{"compound": "LaEuI₄", "space_group": "C2/c", "system": "T = 300 K", "method": "r2SCAN+rVV10", "lattice thermal conductivity along the a axis [W m⁻¹ K⁻¹]": 0.88, "phonon thermal conductivity along b [W m⁻¹ K⁻¹]": 0.52, "phonon thermal conductivity parallel to c [W m⁻¹ K⁻¹]": 0.81}